Computed values

At the DFT (r2SCAN) level, Sc₄SiTe₃ (space group I4/mmm) shows an electronic density of states near the Fermi level (within about 0.4 eV) of 0.459 states/eV per atom.